DFT results

crystal  space group  case  theory  remark  result
CuAgAu2  No. 65  -  HSE06  -  ΔEf -0.04 eV atom⁻¹
NiGeF6  No. 148  -  r2SCAN  -  V/N 11.4 Å3/atom
YTa2Ge2  I4/mmm  -  PBEsol  without LO-TO splitting  highest optical phonon frequency at Γ 286 cm^-1
Au4RhSc  No. 12  -  r2SCAN  -  density of states within about 0.2 eV of the Fermi energy 0.524 states/eV per atom; direction-averaged ωp 4.083 eV; orientation-averaged ρλ product 14.75 10⁻¹⁶ Ω m²
ZnSiN2 (zinc silicon nitride)  No. 156  -  PBEsol  doubtful  static εr 10.5
wurtzite gallium antimonide  -  -  PBEsol  -  maximum zone-centre vibrational frequency of the computational cell 220.8 cm^-1
CH2As4  No. 6  -  rVV10  -  density 4.123 g/cm3; ⟨dNN⟩ 1.742 Å; a 6.310 Å; lattice constant b 3.564 Å; lattice parameter c 6.345 Å; lattice parameter β (conventional cell) 117.7 deg
CdCN2 (cadmium cyanamide)  No. 166  -  MACE-MPA-0 (machine-learned potential)  -  V/N 8.8 Å3/atom
TiSc2C2  No. 15  -  PBEsol  -  V/N 14.0 Å3/atom
Ba2Ca2Zn2BiAs3  Cm  -  r2SCAN  -  ΔEf -1.09 eV atom⁻¹
RuNiCaGe2  No. 119  -  r2SCAN  -  density 6.695 g/cm3; ⟨dNN⟩ 2.546 Å; a 4.032 Å; lattice parameter c 10.53 Å; mean bond length between the Ni site and its 4 nearest neighbours 2.395 Å
Hg3Sb2Cl2  No. 2  -  rVV10  -  B0 16 GPa
Li2NaP  No. 160  -  M11  -  theoretical electronic band gap 5.07 eV
Sr2MgI6  C2/m  -  r2SCAN+rVV10  -  ΔEf -1.94 eV atom⁻¹
Ga5IrSc  No. 123  -  HISS  -  density of states within about 0.2 eV of the Fermi energy 0.226 states/eV per atom
ordered In0.6Ga0.2Al0.2P  No. 160  -  r2SCAN  -  softest optical mode frequency at q = 0 (negative if unstable) 44.48 cm^-1
Ca2Bi2O7  P-1  -  r2SCAN+rVV10  doubtful  directionally averaged hole effective mass (harmonic mean) 3.184 mₑ
Cs2KInBrCl3  Pm  -  HSE06  doubtful: it includes the strain energy of another functional's geometry  enthalpy of mixing ΔH_mix from the P2/m end members Cs2KInBr4 and Cs2KInCl4 3.575 meV/atom
InAsO4 (indium arsenate)  No. 88  -  r2SCAN  without LO-TO splitting  highest optical phonon frequency at Γ 812 cm^-1
AlHfTi6  No. 187  biaxial ε∥ = +0.5%, (0001) plane  PET-OMat-S (machine-learned potential)  without LO-TO splitting  highest optical phonon frequency at Γ 246 cm^-1
ZnBeSeTe  No. 25  +1.5% axial strain along [001] at fixed cross-section  HSE06  -  theoretical electronic band gap 2.31 eV
HgRb2SiSe4  No. 121  lattice parameters set to K2HgSiSe4 values  PBEsol  without LO-TO splitting  highest optical phonon frequency at Γ 395 cm^-1
Mg5CdS4Te2  No. 156  -  r2SCANh  -  V/N 26.4 Å3/atom
Zn2TiMg  No. 225  -  HSE06  -  B0 86 GPa
Ag3TiF7  R3m  -  PBEsol  -  Hill-averaged shear modulus GH 14.78 GPa; Young's modulus (Voigt–Reuss–Hill average) 41.55 GPa; stiffness matrix element C11 88.86 GPa; stiffness matrix element C12 57.44 GPa; stiffness matrix element C13 66.57 GPa
HfTiRuPtSb2  Cc  +0.8% uniaxial strain along [010]  PBEsol  doubtful  static εr 26.6
RuZrK2O6  No. 225  -  MACE-MPA-0 (machine-learned potential)  -  polycrystalline longitudinal sound velocity 7.294 km s⁻¹; aggregate shear-wave velocity VS 4.059 km s⁻¹; θD from the mean sound velocity 566.4 K
ordered Hf0.5Ti0.5Pd3Zn2  No. 139  -  optB86b-vdW+SOC  doubtful: it includes the strain energy of another functional's geometry  enthalpy of mixing ΔH_mix from the P4/mmm end members TiPd3Zn2 and HfPd3Zn2 1.420 meV/atom
PtRbO6I  No. 149  -  r2SCAN  doubtful  electron band mass 1.92 mₑ
VWTa2C2  No. 6  -  PBEsol  -  resistivity ρ at 300 K 16.9 μΩ cm
InHf3  No. 223  -  r2SCAN  -  V/N 21.6 Å3/atom
CoPd2Al3  P4/mmm  -  r2SCAN+rVV10  -  density of states within about 0.4 eV of the Fermi energy 0.363 states/eV per atom; spin polarization P close to the Fermi level -1.82 %; maximum local spin moment 0.800 μ_B